r²SCAN predicts that the (001) surface of Mn11Ge8 in Pnma has a surface energy σ of 1.19 J/m2.

r²SCAN gives a (21-30) slab of Hf2Sn in P6_3/mmc a surface energy σ of 1.50 J/m2.